{"compound": "H interstitial defect in a low-density amorphous InGaZnO₄ network (5.53 g cm⁻³)", "system": "sample #1, 168 atoms", "method": "HSE06", "remark": "a learned potential made the glass; the activation energy is too high, to judge by measurements", "long-range migration barrier from the lowest-energy site, charge state +1 [eV]": 1.24}
{"compound": "H_i defect in amorphous In-Ga-Zn oxide, cation ratio In:Ga:Zn = 2:1:3", "system": "sample #6, 162 atoms", "method": "HISS", "remark": "a learned potential made the glass; the activation energy is too high, to judge by measurements", "long-range migration barrier from the lowest-energy site, charge state +1 [eV]": 1.60}